Computed values

DFT-LDA gives ordered GeSe0.5Te0.5 (Cm, monoclinic) a ΔH_f of -0.12 eV/atom.
rev-vdW-DF2 predicts that Zr3Pt2Se10 (C2/m, monoclinic) has a ΔH_f of -0.94 eV/atom.
r2SCAN meta-GGA gives CsHgScF6 (P312, trigonal) a ΔH_f of -3.09 eV/atom.
RPA@r2SCAN gives WCu2Zn (P4/mmm, tetragonal) (remark: doubtful: it includes the strain energy of another functional's geometry) a ΔH_f of 0.14 eV/atom.
DFT (PBEsol) gives Gd2AgPtAl8Ge4 (C2/m, monoclinic) a ΔH_f of -0.50 eV/atom.
HSE06 hybrid DFT gives Mo3PtS4Te4 (R3m, rhombohedral) (remark: doubtful: it includes the strain energy of another functional's geometry) a ΔH_f of -0.53 eV/atom.
PET-OMAD-S (machine-learned potential) gives PbAg2SnS4 (I222) (remark: doubtful: it relaxed to a cell whose proportions differ from the given one's by over 8%) a ΔH_f of -0.30 eV/atom.
MACE-MPA-0 (machine-learned potential) gives MgNb2O5 (Cmcm) a ΔH_f of -2.61 eV/atom.